Computed values

When Co₃Cu₃Cd₂N₂ in P4̄m2 (biaxially strained by +0.8% in the (001) plane) is calculated with HSE03, the magnetization M is 0.47 Bohr magnetons per atom. We ran DFT (r2SCAN) on Fe₄AsPCl₂ in P4mm (FM) and found that its magnetization M is 1.29 Bohr magnetons per atom.